DFT results

Q: What does TASK give for near-interfacial V_O in an amorphous Al2O3/InGaZnO4 bilayer, both layers amorphous (d_int = 6.6 Å (in a-InGaZnO4, from interface #2)) (remark: one site in one model; a metastable level in HSE06; the glass itself may hold the carrier; includes a wider rearrangement of the stack; a lower structure may be missing; the same calculation in HSE06 missed its lab check)?
A: The transition level above valence band of amorphous InGaZnO4 (+2/+1) is 2.42 eV.

Task: estimate the r2SCAN result for near-interfacial H_i defect in an a-SiO2/a-InGaZnO4 stack (z = 4.1 Å into a-SiO2 (z = 0 at interface 2), nearest bonded atoms 1 O at q = +1 and 1 Si at q = -1) (remark: one site in one model; a metastable level in HSE06; not converged with the cell's size; the same calculation in HSE06 missed its lab check).
Answer: transition level above valence band of amorphous InGaZnO4 (0/-1) 1.51 eV